Calculated properties

When a Gd-on-In substitution in indium gallium zinc oxide [No. 160] (ordered model, charge q = 0) is calculated with r²SCAN, the on-site force constant of Gd (softest direction) is 9.1 eV/Å², the on-site force constant of Gd (intermediate direction) is 18.1 eV/Å² and the on-site force constant of Gd (stiffest direction) is 18.1 eV/Å².